First-principles data

amorphous mixed oxide of indium, gallium and zinc in the atomic proportions 5:1:6, Zn atom (bonded to 4 O; 2.24 Å from the defect) at an O vacancy (charge +2; the missing O was bonded to 1 In and 3 Zn; nearest metals Zn at 2.2 Å, In at 2.3 Å, Zn at 2.3 Å, Zn at 2.9 Å and Zn at 3.7 Å); LAK on r2SCAN geometries (remark: such values missed their lab check; a learned potential made the glass; includes a lasting rearrangement of the glass); zinc-67 quadrupolar coupling C_Q -8.0 MHz